First-principles data

* Cs<sub>3</sub>Ga<sub>2</sub>As<sub>3</sub>O<sub>12</sub> in Cm, no. 8: r2SCAN meta-GGA net magnetic moment 0.00 μB per atom
* TmDy<sub>6</sub>S<sub>8</sub> in Fm-3m, no. 225: r2SCAN meta-GGA density 7.02 g/cm³, energy above competing phases -6 meV/atom, states at Fermi level 0.29 per eV per atom
* TaB<sub>2</sub> (tantalum diboride) in I4<sub>1</sub>/amd, no. 141: r2SCAN meta-GGA net magnetic moment 0.00 μB per atom
* (010)-oriented Ba<sub>3</sub>Cs<sub>2</sub>O surface in Pmmn, no. 59: r2SCAN meta-GGA work function 1.96 eV
* BeZnTe<sub>2</sub> in Pna2<sub>1</sub>, no. 33: r²SCAN+rVV10 density 5.46 g/cm³, energy above competing phases 10 meV/atom, cohesive energy 3.13 eV/atom
* wurtzite beryllium telluride, carriers: electrons: PBEsol, with the gap widened to HSE06's electronic permittivity with the gap widened to HSE06's 6.8, static permittivity with the gap widened to HSE06's 7.9
* Ag<sub>2</sub>SrSiS<sub>4</sub> in I-42m, no. 121: r2SCAN meta-GGA formation energy -1.02 eV per atom
* In<sub>2</sub>Cs<sub>2</sub>O<sub>3</sub> in Pnc2, no. 30: r2SCAN meta-GGA electronic permittivity by r2SCAN 4.61
* BeCo<sub>2</sub>B<sub>2</sub> in P4/mbm, no. 127: r2SCAN meta-GGA highest vibration at Γ, without the longitudinal shift 844 cm⁻¹, lowest optical vibration 133 cm⁻¹, root-mean-square frequency of the vibrations 450 cm⁻¹
* (0001)-oriented YLi<sub>3</sub>Sb<sub>2</sub> surface in P-3m1, no. 164: r²SCAN+rVV10 surface energy 0.61 J/m²
* BO in Immm: r2SCAN meta-GGA volume 12.0 Å³ per atom
* Ca<sub>2</sub>N (dicalcium nitride) in R-3m, no. 166: r2SCAN meta-GGA resistivity at 300 K of a square wire 8 nm wide in r2SCAN 26.2 μΩ cm, product of density and phonon-limited resistivity at 300 K 21.4 μΩ cm g/cm³
* BiNa<sub>2</sub>Rb in Fm-3m, no. 225: r²SCAN+rVV10, at 300 K with vibrations volume at 300 K with vibrations by r2SCAN 32.51 Å³ per atom
* NbSiSb in P4/nmm, no. 129: r2SCAN meta-GGA Young's modulus 256 GPa
* RuLaSi<sub>3</sub> in Cmmm, no. 65: r2SCAN meta-GGA net magnetic moment 0.00 μB per atom
* Sc<sub>2</sub>CaSe<sub>3</sub> in P-3m1, no. 164: r2SCAN meta-GGA width of the clear window above the lowest plasmon 0.00 eV, width of the hyperbolic range of photon energy 0.59 eV, chroma C* 38, lightness L* 54, redness a* 22, yellowness b* 31
* Sc5Ta2B12 in Immm: r2SCAN meta-GGA volume 10.3 Å³ per atom
* Cu3Co2AlO6 in C2/m: r²SCAN+U shear modulus 78 GPa, Young's modulus 206 GPa
* hexagonal cadmium selenide, temperature: 600: Boltzmann equation in r²SCAN+rVV10 mean width of the phonons, as a share of their frequency, at 600 K by the Boltzmann equation in r2SCAN 7.01 %
* Zn<sub>2</sub>Au<sub>4</sub>Ca in I4/mmm, no. 139: phonons alone in r²SCAN, at 300 K mean free path of electrons at 300 K in r2SCAN 9.1 nm
* BeGaAsTe in P3m1: r²SCAN, of the electrons alone, at long wavelengths birefringence 0.003, refractive index 2.986
* antifluorite disodium oxide: HSE06 hybrid DFT theoretical least direct gap 3.50 eV
* OsUTe in F-43m, no. 216: r²SCAN+rVV10 largest atomic moment 1.76 μB, magnetisation 0.00 T, size of the spin polarisation at Fermi level 0.00 %, lead of parallel spins over the best other order -26 meV per magnetic atom
* FeCuPrBaO<sub>5</sub> in P4mm, no. 99: r2SCAN meta-GGA mean screening shift of O 1s 0.86 eV